Calculations on MgCd2O3 [Cmc2_1] with r²SCAN yield a largest eigenvalue of κ_lat (r2SCAN, phonon BTE, T = 300 K) of 11.18 W/mK.
Calculations on NiVO4 [C2/c] (temperature: 300) with r²SCAN (remark: without scattering by spins) yield a largest eigenvalue of κ_lat (r2SCAN, phonon BTE, T = 300 K) of 15.18 W/mK, an average LTC at 300 K excluding isotope scattering, from r2SCAN Boltzmann transport calculations of 11.82 W/mK, a r2SCAN phonon thermal conductivity in the a direction at 300 K from Boltzmann transport theory of 14.12 W/mK, a κ_L along b at 300 K (r2SCAN, phonon BTE) of 11.38 W/mK and a κ_ph ∥ c (300 K, BTE, r2SCAN) of 9.44 W/mK.
Calculations on mullite-type Al5O6(BO3) with r²SCAN yield a largest eigenvalue of κ_lat (r2SCAN, phonon BTE, T = 300 K) of 11.32 W/mK.
Calculations on ZrCuSiAs-type LaZnAsO [P4/nmm] with r²SCAN yield a largest eigenvalue of κ_lat (r2SCAN, phonon BTE, T = 300 K) of 7.61 W/mK and a lattice thermal conductivity enhancement on isotopic purification at 300 K (r2SCAN) of 0.73 %.
With r2SCAN+rVV10, we obtain for InGaS3 [Cmc21] a largest eigenvalue of κ_lat (r2SCAN, phonon BTE, T = 300 K) of 8.21 W/mK.
Calculations on La2GaN3 [C2/c] with r2SCAN+rVV10 yield a largest eigenvalue of κ_lat (r2SCAN, phonon BTE, T = 300 K) of 3.35 W/mK.
Calculations on ordered Cd0.5Zn0.5Sb [P2_12_12_1] with r2SCAN+rVV10 yield a largest eigenvalue of κ_lat (r2SCAN, phonon BTE, T = 300 K) of 1.21 W/mK and an isotope effect P = κ_pure/κ_nat − 1 on the lattice thermal conductivity at 300 K in vdW-corrected r2SCAN of 0.22 %.
Calculations on indium arsenide with r2SCAN+rVV10 yield a largest eigenvalue of κ_lat (r2SCAN, phonon BTE, T = 300 K) of 26.83 W/mK.
With r²SCAN, we obtain for In6S7 [P21/m] a largest eigenvalue of κ_lat (r2SCAN, phonon BTE, T = 300 K) of 1.03 W/mK.
Calculations on Mg2In2Te5 [C2] (temperature: 300) with r2SCAN+rVV10 yield a largest eigenvalue of κ_lat (r2SCAN, phonon BTE, T = 300 K) of 3.31 W/mK, an average LTC at 300 K excluding isotope scattering, from r2SCAN Boltzmann transport calculations of 2.64 W/mK, a proportion of heat-carrying phonon scattering due to four-phonon interactions in an r2SCAN BTE calculation at 300 K of 10.2 %, a phonon mean free path at which the normalized cumulative κ_L reaches 0.5 (BTE with r2SCAN, T = 300 K) of 67.1 nm, a r2SCAN phonon thermal conductivity in the a direction at 300 K from Boltzmann transport theory of 3.15 W/mK and a κ_L along b at 300 K (r2SCAN, phonon BTE) of 2.31 W/mK.
With r2SCAN+rVV10, we obtain for Zn5In2Te8 [I-4m2] a largest eigenvalue of κ_lat (r2SCAN, phonon BTE, T = 300 K) of 4.58 W/mK.
With r2SCAN+rVV10, we obtain for Mg3SbN [Pm-3m] a largest eigenvalue of κ_lat (r2SCAN, phonon BTE, T = 300 K) of 9.13 W/mK.
Calculations on barytocalcite barium calcium carbonate with r²SCAN yield a largest eigenvalue of κ_lat (r2SCAN, phonon BTE, T = 300 K) of 1.53 W/mK.
Calculations on DyInO3 [P63cm] with r²SCAN yield a largest eigenvalue of κ_lat (r2SCAN, phonon BTE, T = 300 K) of 13.46 W/mK.
Calculations on SrTiSi2O7 [Cmcm] with r²SCAN yield a largest eigenvalue of κ_lat (r2SCAN, phonon BTE, T = 300 K) of 5.32 W/mK.
With r²SCAN, we obtain for CuInSeS [I2_12_12_1] a largest eigenvalue of κ_lat (r2SCAN, phonon BTE, T = 300 K) of 6.37 W/mK.
Calculations on ordered WTe0.5S1.5 [P3m1] with r2SCAN+rVV10 yield a largest eigenvalue of κ_lat (r2SCAN, phonon BTE, T = 300 K) of 90.35 W/mK.
With r2SCAN+rVV10, we obtain for BaSe2S [P-421m] a largest eigenvalue of κ_lat (r2SCAN, phonon BTE, T = 300 K) of 1.38 W/mK.
With r²SCAN, we obtain for Ca4Bi2O9 [P-3c1] a largest eigenvalue of κ_lat (r2SCAN, phonon BTE, T = 300 K) of 6.17 W/mK.
With r²SCAN, we obtain for ScAl2CON [R-3m] a largest eigenvalue of κ_lat (r2SCAN, phonon BTE, T = 300 K) of 32.46 W/mK.
Calculations on ordered Cd0.8Zn0.2Te [I-4] (temperature: 300) with r²SCAN yield a largest eigenvalue of κ_lat (r2SCAN, phonon BTE, T = 300 K) of 4.66 W/mK, an average LTC at 300 K excluding isotope scattering, from r2SCAN Boltzmann transport calculations of 4.56 W/mK, a proportion of heat-carrying phonon scattering due to four-phonon interactions in an r2SCAN BTE calculation at 300 K of 20.2 %, a phonon mean free path at which the normalized cumulative κ_L reaches 0.5 (BTE with r2SCAN, T = 300 K) of 178.4 nm, a r2SCAN phonon thermal conductivity in the a direction at 300 K from Boltzmann transport theory of 4.66 W/mK and a κ_L along b at 300 K (r2SCAN, phonon BTE) of 4.66 W/mK.
With r2SCAN+rVV10, we obtain for Zn3Al2Te6 [C2] (temperature: 300) a largest eigenvalue of κ_lat (r2SCAN, phonon BTE, T = 300 K) of 5.87 W/mK, an average LTC at 300 K excluding isotope scattering, from r2SCAN Boltzmann transport calculations of 5.66 W/mK, a proportion of heat-carrying phonon scattering due to four-phonon interactions in an r2SCAN BTE calculation at 300 K of 9.3 %, a phonon mean free path at which the normalized cumulative κ_L reaches 0.5 (BTE with r2SCAN, T = 300 K) of 112.7 nm, a r2SCAN phonon thermal conductivity in the a direction at 300 K from Boltzmann transport theory of 5.58 W/mK and a κ_L along b at 300 K (r2SCAN, phonon BTE) of 5.16 W/mK.
With r²SCAN, we obtain for SmScSe3 [Cmcm] a largest eigenvalue of κ_lat (r2SCAN, phonon BTE, T = 300 K) of 3.57 W/mK and a proportion of κ_lat remaining with grain-boundary scattering in 50 nm grains at 300 K (r²SCAN meta-GGA) of 70.1 %.
Calculations on rock-salt calcium sulfide with r²SCAN yield a largest eigenvalue of κ_lat (r2SCAN, phonon BTE, T = 300 K) of 27.03 W/mK.
With r²SCAN, we obtain for ordered Ga1.5Al0.5O3 [P-1] a largest eigenvalue of κ_lat (r2SCAN, phonon BTE, T = 300 K) of 17.46 W/mK.
With r²SCAN, we obtain for 1:2 ordered perovskite barium zinc tantalate a largest eigenvalue of κ_lat (r2SCAN, phonon BTE, T = 300 K) of 5.03 W/mK.
With r²SCAN, we obtain for Hg2BeTe3 [Cc] (temperature: 300) a largest eigenvalue of κ_lat (r2SCAN, phonon BTE, T = 300 K) of 0.88 W/mK, an average LTC at 300 K excluding isotope scattering, from r2SCAN Boltzmann transport calculations of 0.78 W/mK, a proportion of heat-carrying phonon scattering due to four-phonon interactions in an r2SCAN BTE calculation at 300 K of 26.9 %, a phonon mean free path at which the normalized cumulative κ_L reaches 0.5 (BTE with r2SCAN, T = 300 K) of 85.5 nm, a r2SCAN phonon thermal conductivity in the a direction at 300 K from Boltzmann transport theory of 0.76 W/mK and a κ_L along b at 300 K (r2SCAN, phonon BTE) of 0.70 W/mK.
Calculations on ZnIn2Te4 [I-4] with r²SCAN yield a largest eigenvalue of κ_lat (r2SCAN, phonon BTE, T = 300 K) of 3.66 W/mK.
Calculations on In2SbP [I-42d] with r2SCAN+rVV10 yield a largest eigenvalue of κ_lat (r2SCAN, phonon BTE, T = 300 K) of 13.65 W/mK.
Calculations on MgCdSi2P4 [I-4] with r2SCAN+rVV10 yield a largest eigenvalue of κ_lat (r2SCAN, phonon BTE, T = 300 K) of 13.99 W/mK.
Calculations on Sr4ZrN4 [P-1] with r2SCAN+rVV10 yield a largest eigenvalue of κ_lat (r2SCAN, phonon BTE, T = 300 K) of 3.31 W/mK.
With r²SCAN, we obtain for aluminum sulfide [R-3c] a largest eigenvalue of κ_lat (r2SCAN, phonon BTE, T = 300 K) of 12.80 W/mK.